Calculated properties

crystal & case & method & smallest bonded Si–C distance [Å] & longest Si-C bond distance [Å] & bond length between surface Si and adsorbate C [Å] \\
\hline
bare 4H-SiC(11-20) & surface Si atom (bonded to 3 C, and to C of the adsorbate; level with the adsorbate-free surface's top heavy atom) beside intact adsorbed pyridine, coverage 0.93 per nm² & r²SCAN+rVV10 & 1.82 & 1.90 & 1.92 \\